When one Xe atom in amorphous GeS2 network is calculated with transition-state theory on PBE0-D3(BJ) on r2SCAN+rVV10 geometries (remark: not checked against measurements; a learned potential made the glass; uncertain by an order of magnitude or more; a real film may be far more permeable; in some cells the barrier is only a lower bound for its path, or the top is approximate, as no saddle converged), the log₁₀[P/(mol m⁻¹ s⁻¹ Pa⁻¹)] for the dilute gas at 25 °C, 5-cell median is -26.1, the log₁₀[P/(mol m⁻¹ s⁻¹ Pa⁻¹)] for the dilute gas at 200 °C, 5-cell median is -21.7 and the log₁₀[P/(mol m⁻¹ s⁻¹ Pa⁻¹)] for the dilute gas at 400 °C, 5-cell median is -19.5.